Simulation summary

α-quartz SiO2, C replacing O complexed with C replacing O (C_O–C_O), charge -1, spin 1/2, about C1 symmetry, nucleus: O with 2 Si at 1.59 to 1.63 Å, 3.66 Å from the atom with the most spin by r²SCAN on HSE06 geometries (remark: in a test radical the isotropic part was over 25% off the all-electron value) → Fermi contact hyperfine coupling a_iso of ¹⁷O -25.7 MHz, anisotropic ¹⁷O hyperfine coupling constant b (A∥ = a + 2b) -1.81 MHz
reaction Rh(cod)(Cp)* → Rh(cyclo[CCHCHCHCH])(cod)* + H* on Rh(111), cod: 1,5-cyclooctadiene by harmonic transition-state theory on optB88-vdW//rev-vdW-DF2 (remark: the same calculation in rev-vdW-DF2 missed its lab check on barriers) → log10(k_f/s⁻¹) at 200 °C 9.2, log10(k_f/s⁻¹) at 300 °C 9.8, log10(k_f/s⁻¹) at 400 °C 10.3, 300 °C reverse rate constant per site at unit coverages, log10(k/s⁻¹) -7.4, log10 of the reaction probability per gas-surface collision at 300 °C 0.0
CH3CH adsorbed on Mo/Si-terminated tetragonal MoSi2(110) by r²SCAN+rVV10//rev-vdW-DF2 (remark: the same calculation in rev-vdW-DF2 missed its lab check) → formation energy ΔE_f with respect to gaseous CH4 and H2 1.29 eV
Ni (Fm-3m, cubic), diffusion of interstitial F, path: the lowest for long-range travel by RPBE (remark: a loosely converged saddle; it may have changed its form; this method missed its lab check) → migration energy at +2% biaxial strain in the (111) plane for the most favorable orientation 0.485 eV
ZrN (Fm-3m, cubic), freestanding 0.49-nm-thick (110)-oriented thin film, 3 monolayers by RPBE on rescaled r²SCAN geometries → density of states at the Fermi level 0.478 states/(eV atom)
Si(100)-(2×1) with the dangling bond of each dimer atom saturated by H, band of the umbrella of CH3 bonded to Si (3 modes per cell) at the reacting site after the step Si-H* + SiMe3(NMe2) → Si-SiMe3* + HNMe2, 1.2 nm² surface cell by r²SCAN+rVV10 (remark: not checked against measurements; this method's intensities are noisy on Si and Ge, and weak ones by twofold or more; the product may have lower forms) → I_IR per cell (E ⊥ surface) 6.3 km/mol
amorphous oxide with a metal composition of In:Ga:Zn = 3:2:1, O atom (neighbours Zn at 2.03 Å (which has 4 O), In at 2.19 Å (4 O), In at 2.21 Å (5 O), In at 2.23 Å (5 O); 3.51 Å from the defect) at an O vacancy (charge +1; the missing O was bonded to 3 In; nearest metals In at 2.1 Å, In at 2.2 Å, In at 2.3 Å, Ga at 3.0 Å and Ga at 3.4 Å) by HSE06 on r²SCAN geometries (remark: a learned potential made the glass; it may ionize in a larger cell; this form is never the stable one in HSE06) → atomic s spin population ρ_s in the PAW sphere 0.007 electrons, spin-up minus spin-down p occupancy of the atom's PAW sphere 0.035 electrons
(100) surface of HfF4, reaction Hf(NMe2)3* + F* + Ga(NMe2)3(g) → Hf(NMe2)4* + GaF(NMe2)2(g) at a top Hf atom (originally bonded to 6 F), 1.52 nm² supercell by ωB97M-V//r²SCAN+rVV10 (remark: not checked against measurements; a state may be metastable) → reaction energy of the ligand uptake step 0.16 eV
aqueous cleavage of the Y-O bond of Y(OH)2(H2O)-OSi(OH)3 (a cluster model of a silicate of Y) by water, model with 3 extra explicit waters, bond hydrolysis in pure water by PBE0-D3(BJ)/SMD//B3LYP-D4 (remark: this method missed its lab check; the change with temperature is unreliable; the metal has fewer neighbors than in many solids, so may react far more easily than its film; the metal may hold too few waters; ωB97M-V's barriers on metals are below measured ones; forms with a further bridge, which can be much lower, were left out) → log10 of the reaction rate per bond in 1/s from the Eyring equation for pure water at 80 °C 7.0, log10 of the reaction rate per bond in 1/s from the Eyring equation for pure water at 160 °C 7.8
dissociation of SnH2I⁻ into SnH2 and I⁻ in the gas phase by ωB97M-V//ωB97X-D3(BJ) (remark: not checked against measurements) → ΔE of dissociation at 0 K 1.39 eV
bare AlN(10-10), Si atom (in C4H12NSi; bonded to 2 C and N, and to N of the surface) of reacted SiMe3(NMe2) (split into C4H12NSi (on Al and N) and CH3 (on Al)), coverage 1.08 per nm² by r²SCAN on r²SCAN+rVV10 geometries (remark: other products may be lower) → ground-state q_Bader(Si) 2.88 e, Bader charge on core-ionised Si, counting the hole's positive charge 2.22 e, increase in the adsorbate's Bader electron population with the core hole (an overestimate of the charge transfer) 0.38
Ni(CH3CH(CH2)NCHCHNCH(CH3)CH3)(iPr-dad) adsorbed on Ni-terminated δ-Ni2Si(100) (axes b < a < c), iPr-dad: 1,4-diisopropyl-1,4-diazabutadiene by rev-vdW-DF2 → maximum C–N bond distance in the adsorbate 1.50 Å, maximum Ni–N bond distance in the adsorbate 1.94 Å
CH3CO* dissociation into CH3* and CO* on Mo(321) by harmonic transition-state theory on optB88-vdW//rev-vdW-DF2 (remark: the same calculation in rev-vdW-DF2 missed its lab check on barriers) → log10(k_f/s⁻¹) at 200 °C 0.7, log10(k_f/s⁻¹) at 300 °C 3.0, log10(k_f/s⁻¹) at 400 °C 4.6, 300 °C reverse rate constant per site at unit coverages, log10(k/s⁻¹) -1.8
polar Pca2₁ ZrO2 containing Ca on 6.25% of cation sites together with compensating O-site vacancies on 3.12% of O sites, stress-free cell, one SQS of composition Zr30Ca2O62, uniform +P to -P reversal, polar ↔ spacer layers by r²SCAN+rVV10 (remark: not checked against measurements; the polar phase is strongly distorted; includes an atom's hop to another site) → transition-state energy for polarization switching, relative to the initial polar state 30.3 meV per formula unit, E_reversed − E_initial (dopants fixed in place) 15.6 meV per formula unit, P_sp (half the switching charge along c) 38.7 μC/cm2
NiAl (Pm-3m, cubic), freestanding 3.04-nm-thick (110)-oriented thin film, 15 atomic layers thick, top surface covered by an ordered nitrogen overlayer at 8.6 atoms nm⁻², T = 300 K, current ∥ [001], from atomic-sphere projections by r2SCAN meta-GGA (remark: the adsorbed layer is unstable against desorbing as molecules) → G_ads/G_total (ballistic, adsorbed N) 2.5 %, fraction of the ballistic conductance carried by layer 1 from the top (Al/Ni) 6.7 %, fraction of the ballistic conductance carried by layer 2 from the top (Al/Ni) 6.0 %, fraction of the ballistic conductance carried by layer 3 from the top (Al/Ni) 5.8 %, fraction of the ballistic conductance carried by layer 4 from the top (Al/Ni) 6.0 %, fraction of the ballistic conductance carried by layer 5 from the top (Al/Ni) 6.3 %
clean Al(111) surface, surface Al atom (bonded to 2 Al, and to O and Mo of the adsorbate; 2.2 Å above the adsorbate-free surface's top heavy atom) beside the adsorbed product of the step MoO2Cl* → MoO2* + Cl* (earlier: MoO2Cl2 dissociates at its bond to Cl), at a coverage of 0.91/nm² by RPBE ΔSCF on r²SCAN+rVV10 geometries (remark: its lab check passed, but had no case like this; the product may have lower forms) → Fermi-referenced Al 2p3/2 XPS binding energy calibrated to a single measured peak 72.74 eV, Al 2p3/2 binding energy shift relative to the substrate peak 0.09 eV